## Br2ClCs2F3 in P3m1
r²SCAN+D4 results
remark: doubtful: it includes the strain energy of another functional's geometry
energy of mixing from CsBrF2 and CsBrCl2 in the P63/mmc structure: 5.790 meV/atom

## CoSi4Ti in R-3m, germanium dopant on a silicon site (6-fold site), 1 in 16
HSE06 results
density of states within about 0.4 eV of the Fermi level: 0.237 states/eV per atom

## (1 0 0) Al6AsSb5 surface in C2, 6.4 Å film
TPSS results
ionization energy: 5.11 eV

## Cs2GeAs2 in Ibam, Se substituting for As, 1 in 12
r2SCAN results
computed widest gap near the Fermi level: 0.454 eV
computed gap between filled and empty levels: 0.454 eV

## Mo3N5TaW in P3m1, neutral tantalum-on-tungsten antisite defect, 40-atom cell
PBEsol results
remark: doubtful: the cell may not be fully relaxed
density of states within about 0.4 eV of the Fermi level: 0.467 states/eV per atom

## Ag3Ni2O6Pt in C2/m, neutral nickel-on-silver antisite defect (site 1 of 2), 36-atom cell
PBEsol+DMFT results
largest lasting moment of a d shell in the paramagnet: 1.818 μB
largest instantaneous moment of a d shell: 1.891 μB

## AgPdSr2 in Fm-3m
HISS results
computed band gap: 0.00 eV

## (1 0 0) Cd5S2Te3 surface in Imm2, 8.8 Å film
HISS results
computed smallest direct gap: 2.682 eV